Computed values

Ta3W3Mo2 (space group Immm) by r²SCAN -> Vzz at the Mo nucleus 1.44 ×10²¹ V/m², η of the EFG at Mo 0.79, absolute value of eQV_zz/h at the molybdenum nucleus 0.764 MHz, max. NQR freq. (Mo) 0.209 MHz
tetragonal CeC2 (space group I4/mmm) by r²SCAN -> magnetic moment per atom 0.00 μB per atom
ordered SnTa₀.₅Nb₀.₅S₂ (space group P6̄m2, no. 187) by r²SCAN -> imaginary dielectric function ε2 (interband only) at 3 eV 10, imaginary dielectric function ε2 (interband only) at 5 eV 12
Sc₂RuAl₃ (space group P6₃/mmc, no. 194) by r²SCAN -> cell volume per atom 17.1 Å³/atom